| crystal | space group | method | remark | formation energy from the elements [eV atom⁻¹] | experimental value |
|---|---|---|---|---|---|
| Pd2Si (palladium silicide) | P63/mmc | r2SCAN | - | -0.48 | Pd2Si (P-62m): formation enthalpy -240.2 kJ/mol |
| Zr2NO | R-3m | PBE | doubtful: it includes the strain energy of another functional's geometry | -2.09 | - |
| ordered Cd0.25Zn0.75O | Cm | vdW-DF2 | - | -1.61 | - |
| Sr3Zr2O7 | I4/mmm | SevenNet-0 (machine-learned potential) | - | -3.15 | - |
| TaRuRhCo | Pmmm | LDA | - | -0.36 | - |
| Hf4Ta2CN5 | P-3m1 | PW91 | - | -1.54 | - |
| Ba2SnTiO6 | Amm2 | r2SCAN | - | -2.98 | - |
| LiCuIBr | P3m1 | optB88-vdW | - | -1.07 | - |
| RuCoIrPtSi8 | Pmm2 | PBEsol | - | -0.51 | - |
| Cs2PdCl4 (cesium tetrachloropalladate(II)) | P4/mmm | PBEsol | - | -1.46 | - |
| InAlSb2 | R3m | PBE+D3 | doubtful: it includes the strain energy of another functional's geometry | -0.12 | - |
| Ca3SnI8 | P3m1 | LDA | - | -1.82 | - |